NiPdTe in P4/nmm, (100) surface, no spin
functional: r2SCAN
work function Φ: 4.70 eV